Calculated properties

Sn diffusion along the Σ7 (21-30)[0001] symmetric tilt grain boundary in hcp Ru by PBEsol (remark: the same calculation in r2SCAN missed its lab check) -> Em of the substitutional Sn–Ru vacancy pair along [0001] 2.63 eV, Em of the substitutional Sn–Ru vacancy pair along [4-510] 3.72 eV, Em of the Sn interstitial/interstitialcy along [0001] 2.12 eV, Em of the Sn interstitial/interstitialcy along [4-510] 3.66 eV